First-principles data

When the band of the Hf-O stretch of OH bonded to Hf and Ta (mixed with the Ta-O stretch of OH bonded to Hf and Ta; one mode per cell) at the reacting site after the step Ta-O-H* + HfCl4 → Ta-O-HfCl3* + HCl (earlier: TaCl5 binds at O-H and loses Cl as HCl, then H2O replaces the grafted group's Cl with OH, releasing HCl (four times)) on α-cristobalite SiO2(101) with 4.9 single silanols per nm² (1.6 nm² cell) is calculated with PBEsol (remark: not checked against measurements; the product may have lower forms), the infrared intensity (per cell, field normal to the surface) is 0.6 km/mol.